In-Ga-Zn oxide (amorphous, 3:1:2 metal atomic ratio), O atom (neighbours Zn at 1.86 Å (which has 4 O), Zn at 1.95 Å (4 O), Zn at 1.99 Å (4 O), In at 2.45 Å (4 O); 3.61 Å from the defect) at an O vacancy with one H 2.1 Å away (charge -1; as H on metal; the missing O was bonded to 3 In; the metals nearest to the vacant site are In at 1.8 Å, In at 2.1 Å, In at 2.5 Å, In at 3.7 Å and In at 3.7 Å) by DFT-r2SCAN (remark: not checked against measurements; a learned potential made the glass; the structure isn't a minimum in HSE06; it may ionize in a larger cell; metals trap two of the electrons, and in HSE06 such forms are almost never as stable as charge +1; without the cell's charged background, about 0.2 eV higher per unit of positive charge; with the core hole its sign may differ) => initial-state oxygen 1s core-electron binding energy minus its mean value in the film without defects -0.09 eV, initial-state O 1s core-level binding energy shift relative to the same atom in the defect-free structure -0.44 eV